First-principles data

Compound	Space group	System	Theory	Lowest optical phonon at the zone centre (negative if imaginary) [cm⁻¹]
rhombohedral TiTeH2	#166	on the lattice of HfTeH2	rVV10	-212.6